According to r²SCAN, Ga2Ag2Sc (space group R-3m, no. 166) has a R at λ = 450 nm of 51 %, a R at λ = 550 nm of 54 %, a R at λ = 633 nm of 56 % and a R at λ = 650 nm of 57 %. At the r²SCAN level, MnMgB14 (space group Imma, no. 74) shows a maximum spin moment within an atomic sphere of 3.51 μB, an avg. spin splitting (VBM − 1 eV to VBM) of 0.171 eV, a mean spin-splitting energy over the first 1 eV of the unoccupied bands of 0.23 eV and an energy of the most stable non-altermagnetic spin configuration with respect to the most stable altermagnetic one of 4.7 meV per magnetic atom.